the 4H polytype of SiC (P6₃mc) with gallium substituted for 6.25% of its carbon atoms (3.0×10²¹ dopants per cm³) (periodic supercell, dopant charge state q = 0, h site next to 4 Si, undoped r2SCAN cell parameters, site point group 3m, SOC not included) was studied in TASK on r2SCAN geometries (remark: not checked against measurements; another form is close in energy, and other methods may prefer it; the conduction band edge is ill-defined), where its shift on doping of the fourth-lowest level into which the conduction band edge splits (minority spin) equals 0.295 eV and its spectral weight of the fourth-lowest level into which the conduction band edge splits (minority spin) equals 55 %.